amorphous WO3, OH coverage 4.1 nm⁻² (native WOx model), inhibitor layer of trimethoxy(propyl)silane (bound by Si(nPr)(OMe)3 + H* → SiC5H13O2* + CH4O), 1.46 nm² periodic slab model | ωB97M-V//r2SCAN+rVV10 (remark: r2SCAN+rVV10 missed its lab check on layers' densities and losses; one patch of a glass that a learned potential made) | coverage at saturation, defined by site exhaustion or by further molecules gaining over 1.0 eV less than the first 2.0 molecules per nm²
Si2N2O [Cmc21], vacancy of Si, net spin 0 μB at charge 0 and 1 μB at charge -1, in a metastable form at charge -1 | r2SCAN + one-dimensional multiphonon theory with HSE06 coupling (remark: one charge is never the lowest (negative U); such values missed their lab check badly, and real capture can be far faster) | direct MPE electron capture cross section at 300 K (initial charge 0) 1.7e-21 cm²
surface reaction CH3CH2CH2C_ads → CH3CH2CHC_ads + H_ads on RhAl(110), Al/Rh termination | harmonic transition-state theory on rev-vdW-DF2 (remark: this method missed its lab check on barriers) | lg(k_fwd/s⁻¹) at 200 °C 8.3 | lg(k_fwd/s⁻¹) at 300 °C 9.0 | lg(k_fwd/s⁻¹) at 400 °C 9.5 | log10 of the reverse rate constant in s⁻¹ at 300 °C, per site at unit coverages 6.4
organosilicate glass (SiCOH) with CH2 as a quarter of its bridges (modelled as Si32C16O48H32), reaction Si-O + H2 → Si-H + H-O of one molecule with one Si-O bond, at one 1.63 Å bond picked as typical, with the attacked Si bonded to 4 O, and the leaving O to 2 Si at an angle of 128° to the bond | transition-state theory on r2SCAN+rVV10 (remark: not checked against measurements; the glass is a bond-switching model; may be several orders of magnitude too high; no tunnelling or back reaction) | log10(k/s⁻¹) at 25 °C, with the molecule already next to the bond -37.7 | log10 of the number of reactions per bond per second at 25 °C when equilibrated with the gas at 1 bar -39.3
loss of one I atom from adsorbed AlI2 to the surface, forming AlI* and I*, on Al-terminated Al3Ta(110) | RPBE//rev-vdW-DF2 (remark: this method puts whole depositions too far uphill; the surface itself rearranges) | surface reaction energy ΔE, each adsorbate in its own cell 0.37 eV
Ag [Fm-3m], Zn on Ag's site, 108-site supercell | r²SCAN | Zn Bader charge 0.33 e | closest Zn-Ag contact 2.87 Å | Zn off-site displacement 0.00 Å | coordination number of Zn 12 | relaxation volume -4.0 Å^3 | isotropic elastic dipole P_iso -2.6 eV
NH3 adsorbed on Mo/N-terminated β-Mo2N(001) | rev-vdW-DF2 (remark: this method missed its lab check; the program warned about an electronic state) | energy of adsorption (negative = exothermic) -1.28 eV
tetragonal (P42/nmc) Hf0.5Zr0.5O2 with Se on 3.12% of the anion sites, relaxed lattice parameters and positions (zero stress), one Hf16Zr16O62Se2 SQS, no configurational averaging | r2SCAN+rVV10 (remark: the tetragonal cell is distorted, and is tetragonal only on average) | average Bader charge per Hf atom 2.70 e | average Bader charge per Zr atom 2.67 e | average Bader charge per O atom -1.35 e | average Bader charge per Se atom -1.05 e
bare Ru(0001) versus amorphous HfO2 with 6.7 OH per nm², initial uptake of (cyclopentadienyl)tris(dimethylamido)hafnium after the inhibitor trimethylamine (100 Pa; a full layer wherever it stays), precursor at 10 Pa | transition-state theory on optB88-vdW//r2SCAN+rVV10 (no better than guessing on published processes) (remark: r2SCAN+rVV10 missed its lab check on sticking probabilities; first steps on ideal surfaces, not a film's selectivity; one patch of a glass that a learned potential made; this approach missed its lab check on selectivity; uptake on Ru(0001) may be too high) | log10[uptake rate on Ru(0001) / uptake rate on HfO2] at 150 °C -15.4 | log10[uptake rate on Ru(0001) / uptake rate on HfO2] at 250 °C -14.6 | log10[uptake rate on Ru(0001) / uptake rate on HfO2] at 350 °C -13.9
hydroxylated α-Al2O3(0001) surface with 15.3 bridging OH groups per nm², C atom (bonded to 3 H and Al; one of 2 alike) of intact adsorbed AlMe2(OiPr), adsorbate coverage of 0.73 per nm² | HSE06 ΔSCF on r2SCAN+rVV10 geometries (remark: its lab check passed, but had no case like this) | binding energy E_b of the carbon 1s level with respect to the vacuum level of the surface without adsorbates (calibrated to one measured line) 287.44 eV
w-InN, C on the In site (C_In) | DD-RSH-CAM | minimum C–N interatomic distance in charge state +1 1.41 Å | C dopant offset from the lattice site at q = +1 0.69 Å
AbA BaB AcA-stacked MoS2/MoS2/WS2 heterotrilayer (bottom layer first), bottom-up stacking notation, uppercase anions, strained into a commensurate 1×1 cell | rev-vdW-DF2 with spin-orbit coupling (remark: not checked against measurements) | valence band maximum at the Γ point with respect to the top-surface vacuum level -5.571 eV | layer-projected weight of the valence band maximum (VBM) on layer 1 from the bottom 11 % | layer-projected weight of the valence band maximum (VBM) on layer 2 from the bottom 50 % | layer-projected weight of the valence band maximum (VBM) on layer 3 from the bottom 39 % | conduction band edge E_c at 0.53 of the Γ–K distance from the zone center, relative to the vacuum level on the upper side -4.540 eV | layer-projected weight of the conduction band minimum (CBM) on layer 1 from the bottom 33 %